Simulation summary

r2SCAN+rVV10 run on a free-standing (001) film of 6 cation layers cut from polar orthorhombic (Pca21) ZrO2, polar axis c, 1×2 cell, with 2 × (OH⁻ added on the positive face and H⁺ added on the negative face), doped with 1 Ta for Zr and 1 N for O per 53 Å² cell, dopants in the outermost cation layer at the polarization's negative face (remark: not checked against measurements) finished: incorporation energy of Ta from monoclinic TaON, with monoclinic ZrO₂ as by-product = -0.544 eV per Ta
r2SCAN+rVV10 run on free-standing (001) slab of monoclinic (P21/c) Hf₀.₅Zr₀.₅O₂ with 6 cation layers, Hf and Zr in alternate planes, 2×1 cell, bare, doped with 1 Ta for Hf and 1 N for O per 53 Å² cell, dopants in the middle layers (remark: not checked against measurements) finished: incorporation energy of Ta from monoclinic TaON, with monoclinic HfO₂ as by-product = 0.504 eV per Ta